formula & space group & functional & net moment [μB/atom] \\
\hline
Cu4MnHgGe2Te8 & Amm2 & PBEsol & 0.3 \\